{"compound": "EuH₂", "space_group": "Fm3̄m", "method": "PBE+SOC", "magnetic moment [μB/atom]": 2.30}
{"compound": "Pt2Re2S7Se", "space_group": "P3m1", "method": "PBE+D3(BJ)", "calculated band gap [eV]": 0.00}
{"compound": "HfSi₂N₄", "space_group": "Pm", "system": "uniaxial [010] strain of -3%", "method": "GFN1-xTB (tight binding)", "average volume per atom [Å³/atom]": 12.4}
{"compound": "InB₂N₂P", "space_group": "P3m1", "method": "rev-vdW-DF2", "average volume per atom [Å³/atom]": 10.3}
{"compound": "PtW₃", "space_group": "Cmmm", "system": "at 4.5 GPa", "method": "GGA-PBEsol", "density of states within about 0.2 eV of the Fermi energy [states/eV per atom]": 0.541, "avg. Fermi velocity vF [10⁵ m/s]": 5.704}
{"compound": "ZnHg₂PbTe₄", "space_group": "Amm2", "method": "PBE+D3(BJ)", "remark": "doubtful: it includes the strain energy of another functional's geometry", "energy relative to the Pmm2 ordering [meV atom⁻¹]": 31.73}
{"compound": "Cd4S3Se", "space_group": "Cm", "system": "-3% biaxial strain in the (001) plane", "method": "PET-OMAD-S (machine-learned potential)", "average volume per atom [Å³/atom]": 24.9}
{"compound": "GaLiCs₂Cl₆", "space_group": "Fm3̄m", "method": "GGA-PBE", "average volume per atom [Å³/atom]": 27.6}
{"compound": "BiCsF₄", "space_group": "R3̄m", "method": "LAK", "calculated minimum direct band gap [eV]": 5.254}
{"compound": "NbW₂TiO₈", "space_group": "Pmmm", "system": "uniaxial [010] strain of +3%, laterally clamped", "method": "r²SCAN", "density of states within about 0.4 eV of the Fermi energy [states/eV per atom]": 0.477, "strain energy per atom [meV atom⁻¹]": 17.22, "axial stress under uniaxial loading (tensile positive) [GPa]": 16.34}
{"compound": "ZrCl2", "system": "sheet", "method": "r²SCAN", "mean nearest-neighbour distance [Å]": 2.624, "separation of the outermost nuclei along the surface normal [Å]": 3.827, "cell parameter a [Å]": 3.324, "cell parameter along the b axis [Å]": 6.212, "avg. NN distance at the Cl site (3 neighbors) [Å]": 2.643}
{"compound": "Ge2As2Te5", "space_group": "P-3m1", "system": "+1.6% biaxial strain in the (0001) plane", "method": "rev-vdW-DF2", "remark": "doubtful: the gap is so narrow that the bands may be inverted", "harmonic mean of the directional hole effective masses [m₀]": 0.082}